PBEsol predicts that BaSrTi2Sn4O12 in I4mm (remark: doubtful: the cell and its end members may not have kept one structure) has a mixing enthalpy with respect to P4mm BaTiSn2O6 and P4mm SrTiSn2O6 of 1.547 meV atom⁻¹.